First-principles data

rev-vdW-DF2//r2SCAN+rVV10 run on SF₆ adsorbed at the bare (1̄11) face of monoclinic HfO₂, associative (non-dissociative) adsorption at 0.76 nm⁻² (remark: not checked against measurements) finished: E_slab+ads − E_slab − E_ads,free = -0.28 eV
rev-vdW-DF2//r2SCAN+rVV10 run on CO₂ adsorbed on a β-Si₃N₄(0001) surface terminated with 6.0 NH₂ nm⁻² and 6.0 NH nm⁻², associative (non-dissociative) adsorption at 0.67 nm⁻² (remark: not checked against measurements) finished: E_slab+ads − E_slab − E_ads,free = -0.21 eV